FeP$_3$O$_9$ [P$\bar{1}$, No. 2] by HSE06 => calculated least direct gap 3.47 eV
Ta$_2$Be$_{17}$ [R$\bar{3}$m, No. 166] by r2SCAN => resistivity times mean free path along worst axis 16.7 ×10⁻¹⁶ Ω m²
Ba$_6$Pt$_2$Se [R3, No. 146] by r2SCAN => plasma frequency 1.37 eV, rms Fermi velocity 2.19 ×10⁵ m/s, resistivity times mean free path 62.6 ×10⁻¹⁶ Ω m², lowest plasma frequency 1.37 eV, highest plasma frequency 1.39 eV, resistivity times mean free path along best axis 60.6 ×10⁻¹⁶ Ω m²
TiNbSnN [P$\bar{6}$m2, No. 187] by r2SCAN => permittivity at 633 nm (ε1) -4.1, permittivity at 633 nm (ε2) 16
NiPtCu [Imm2, No. 44] by r2SCAN => elastic constant (C44) 88.9 GPa, elastic constant (C55) 45.8 GPa, elastic constant (C66) 105 GPa
YAu$_7$Zn$_5$ [Imm2, No. 44] by r2SCAN => permittivity at 633 nm (ε1) -17, permittivity at 633 nm (ε2) 17
C$_{24}$H$_{12}$I$_4$N$_2$ [P$\bar{1}$, No. 2] by r2SCAN+rVV10 shifted to the HSE06 gap => refractive index at long wavelengths 2.15, electronic permittivity 4.63, refractive index at 589 nm 2.41, birefringence at long wavelengths 0.810, birefringence at 589 nm 1.246, onset of direct absorption at 1 per μm 2.33 eV
Ca$_4$Ni$_3$C$_5$ [C2/m, No. 12] by r2SCAN => elastic constant (C11) 144 GPa, elastic constant (C12) 35.3 GPa, elastic constant (C13) 96.9 GPa, elastic constant (C22) 181 GPa, elastic constant (C23) 43.9 GPa, elastic constant (C33) 119 GPa